The (010) surface plane of CsVCl6 in C2/m (13.8 Å thin film) was studied in WC (remark: doubtful: it includes the strain energy of another functional's geometry), where its surface energy γ equals 0.04 J/m^2.

The (11-20) surface plane of PtAg3 in R-3m (5.6 Å thin film) was studied in DFT-r2SCAN, where its surface energy γ equals 1.36 J/m^2.

Within PBEsol+D3(BJ), the (010) surface of HgZn3Te4 in Cm (10.9 Å film) (remark: doubtful: it includes the strain energy of another functional's geometry) is found to have a surface energy γ of 0.54 J/m^2.

The (10-10) surface plane of Ca2Ag in P-62m (7.1 Å thin film) was studied in PET-OMat-S (machine-learned potential), where its surface energy γ equals 0.42 J/m^2.

Within DFT-PBEsol, the (110) surface plane of VMn2Co in Fm-3m (8.0 Å thin film) (remark: doubtful) is found to have a surface energy γ of 2.86 J/m^2.

Within PET-MAD-S 1.6 (machine-learned potential), the (110) surface plane of Fr2TlRhF6 in Fm-3m (13.1 Å thin film) is found to have a surface energy γ of 0.33 J/m^2.

The (100) surface of CdZn2O3 in I-4m2 (8.3 Å film) was studied in DFT-r2SCAN, where its surface energy γ equals 1.04 J/m^2.

Within HSE12+SOC, the (100) surface plane of BaAuSn3 in I4mm (7.5 Å thin film) (remark: doubtful: it includes the strain energy of another functional's geometry) is found to have a surface energy γ of 0.53 J/m^2.

The (100) surface of Pt7Sn3 in C2/m (15.2 Å film) was studied in PET-OMat-S (machine-learned potential), where its surface energy γ equals 0.78 J/m^2.

The (010) surface of Ti2Ru in Cmcm (6.6 Å film) was studied in BEEF-vdW (remark: doubtful: it includes the strain energy of another functional's geometry), where its surface energy γ equals 2.39 J/m^2.

The (101) surface plane of PrAgSb2 in P4/nmm (4.0 Å thin film) was studied in PET-OMat-S (machine-learned potential), where its surface energy γ equals 0.73 J/m^2.

Within DFT-r2SCAN, the (110) surface of Ni5Cu in P4/mmm (6.9 Å film) is found to have a surface energy γ of 2.44 J/m^2.

The (101) surface plane of InBi in P4/nmm (13.8 Å thin film) was studied in DFT-HSE06 (remark: doubtful: it includes the strain energy of another functional's geometry), where its surface energy γ equals 0.32 J/m^2.

The (10-10) surface plane of α-AgAlO2 (6.7 Å thin film) was studied in PET-MAD-S 1.6 (machine-learned potential), where its surface energy γ equals 2.64 J/m^2.

Within DFT-HSE06, the (10-10) surface plane of Y3CuAl5 in P-62m (18.1 Å thin film) (remark: doubtful: it includes the strain energy of another functional's geometry) is found to have a surface energy γ of 1.36 J/m^2.

Within DFT-HSE06, the (110) surface plane of TiPdSi in Pnma (4.8 Å thin film) (remark: doubtful: it includes the strain energy of another functional's geometry) is found to have a surface energy γ of 2.13 J/m^2.

Within DFT-PBEsol, the (110) surface of CdSiN2 in I-42d (6.7 Å film) is found to have a surface energy γ of 1.93 J/m^2.

Within DFT-r2SCAN, the (110) surface plane of Co3Pt4Cu in P4/mmm (5.7 Å thin film) is found to have a surface energy γ of 2.14 J/m^2.

The (001) surface plane of MnGaSn in I4/mmm (12.2 Å thin film) was studied in DFT (LDA) (remark: doubtful: it includes the strain energy of another functional's geometry), where its surface energy γ equals 1.10 J/m^2.

The (100) surface of Cd3Zn2Te5 in I-4m2 (6.7 Å film) was studied in DFT-r2SCAN, where its surface energy γ equals 0.30 J/m^2.

Within PET-MAD-S 1.6 (machine-learned potential), the (100) surface plane of LaRuPdSi2 in I-4m2 (8.2 Å thin film) is found to have a surface energy γ of 1.59 J/m^2.

Within DFT-HSE06, the (010) surface plane of TaPd6Cu5 in Cmmm (5.9 Å thin film) (remark: doubtful: it includes the strain energy of another functional's geometry) is found to have a surface energy γ of 1.37 J/m^2.

Within DFT-HSE06, the (001) surface plane of CaMgAuAl in C2/m (7.6 Å thin film) (remark: doubtful: it includes the strain energy of another functional's geometry) is found to have a surface energy γ of 0.91 J/m^2.

Within DFT-r2SCAN, the (100) surface of FePd2Ni5 in I4/mmm (7.3 Å film) is found to have a surface energy γ of 2.13 J/m^2.

The (110) surface plane of FeCo3Ga2 in P4/mmm (4.0 Å thin film) was studied in DFT-PBEsol, where its surface energy γ equals 2.00 J/m^2.

The (010) surface plane of Ag2AuGaF6 in C2/m (8.5 Å thin film) was studied in WC (remark: doubtful: it includes the strain energy of another functional's geometry), where its surface energy γ equals 0.28 J/m^2.

The (11-20) surface plane of TaCo2NiSi5 in P3m1 (3.8 Å thin film) was studied in DFT-HSE06 (remark: doubtful: it includes the strain energy of another functional's geometry), where its surface energy γ equals 2.02 J/m^2.

Within DFT-HSE06, the (100) surface plane of InAlSb2 in P-4m2 (15.7 Å thin film) is found to have a surface energy γ of 0.51 J/m^2.

The (10-10) surface plane of Pd2AuTe6 in P-31m (12.3 Å thin film) was studied in DFT-HSE06 (remark: doubtful: it includes the strain energy of another functional's geometry), where its surface energy γ equals 0.59 J/m^2.

Within MEAM (force field), the (110) surface plane of MnFe2Co in Pmm2 (7.9 Å thin film) is found to have a surface energy γ of 2.07 J/m^2.

Within HSE12s, the (110) surface plane of Ti5Pd in P4/mmm (4.1 Å thin film) (remark: doubtful: it includes the strain energy of another functional's geometry) is found to have a surface energy γ of 1.81 J/m^2.

Within r2SCAN+SOC, the (100) surface of CaRh2GaGe in I4mm (10.4 Å film) (remark: doubtful: it includes the strain energy of another functional's geometry) is found to have a surface energy γ of 1.59 J/m^2.